Within HSE, P on C's site next to interstitial O in 4H-SiC (P63mc) (4H polytype, charge 0, spin 1/2, on the quasi-cubic site of C, about C1 symmetry, nucleus: C with 4 Si at 1.87 to 1.89 Å, 4.44 Å from the atom with the most spin) (remark: this charge is never the stable one; probably depends on the cell's size; sensitive to the k-mesh) is found to have an A_iso(¹³C) of 38.8 MHz, a ¹³C anisotropic hyperfine parameter b (A∥ = a + 2b) of 0.57 MHz, a N↑ − N↓ in the atom's Voronoi cell of 0.012 electrons, an atomic s spin population ρ_s (PAW sphere) of 0.005 electrons and a PAW-sphere p spin population of the atom of 0.003 electrons.